α-cristobalite SiO2 cut along the (101) plane and hydroxylated to 4.9 Q³ Si–OH groups per nm², etch step (*O)SiF3 + CF2(g) → SiF3-CF2-*O (CF2 inserting into the Si-O back bond; once the site has reacted with 2 HF), 1.63 nm² cell
functional: HSE06-D3(BJ)//r2SCAN+rVV10
remark: not checked against measurements
adsorption energy before reaction (negative if bound): -0.34 eV
reaction energy (from the separated reactants to the product): -0.83 eV
reaction energy (from the separated reactants to the product, at the best site found): -1.00 eV

Si(100)-(2×1) passivated with one H per dimer atom (two per dimer), etch step (*Si)Si(OH)3 + H2O2(g) → *Si(OH) + Si(OH)4(g) (H2O2 breaking the last Si-Si back bond; once the site has reacted with 2 H2O), 1.18 nm² cell
functional: ωB97M-V//r2SCAN+rVV10 with a CCSD(T) cluster correction
remark: not checked against measurements
adsorption energy before reaction (negative if bound): -0.46 eV
reaction energy (from the separated reactants to the separated products): -5.21 eV
reaction energy (from the separated reactants to the adsorbed products, before desorption): -5.89 eV
desorption energy of the gaseous product: 0.68 eV